First-principles data

r2SCAN+U predicts that the MnTcO3 (0001) surface (space group R3c) (remark: may be polar) has a surface energy per unit area of 1.6 J/m².
DFT (r2SCAN) predicts that Sc3Se4 (space group Cmmm) has a net spin moment of 0.0 μ_B/atom.
DFT (r2SCAN) predicts that Tb4CoCd (space group F-43m) has a V/N of 25 Å³ per atom.
r2SCAN+rVV10 gives BiCrBPTe6 (space group P21) a volumetric mass density of 6.50 g/cm3, an E_compound − E_competing phases of 123 meV/atom, a cohesion energy of 3.27 eV per atom and a D(EF) of 0.27 per eV per atom.
DFT (r2SCAN) predicts that Ca3Fe4Sn13 (space group Pm-3n) has a volumetric mass density of 6.78 g/cm3, an E_compound − E_competing phases of 157 meV/atom, a cohesion energy of 3.45 eV per atom and a D(EF) of 0.49 per eV per atom.
hybrid DFT (HSE06) gives KCuMoO4(OH) (space group Pnma) a theoretical band-gap energy of 4.0 eV.
DFT (r2SCAN) predicts that SrLa5Ni2N6 (space group P4mm) (remark: the magnetic order is undecided) has a net spin moment of 0.1 μ_B/atom.
vdW-DF3-opt2 predicts that AgCuSb2Te2S2 (space group Cmc21) has a heat of formation of -0.1 eV per atom.
r2SCAN+rVV10 predicts that TiV2S7 (space group P21/m) has a V/N of 18 Å³ per atom.
r2SCAN+U predicts that YNiBO4 (space group P21/m) has a heat of formation of -2.7 eV per atom.
r2SCAN+rVV10 predicts that Y2TaTe5 (space group P-1) has a volumetric mass density of 6.41 g/cm3, an E_compound − E_competing phases of 105 meV/atom, a cohesion energy of 4.80 eV per atom and a D(EF) of 0.44 per eV per atom.
r2SCAN+rVV10 predicts that GeIrF8 (space group P-1) has a heat of formation of -2.1 eV per atom.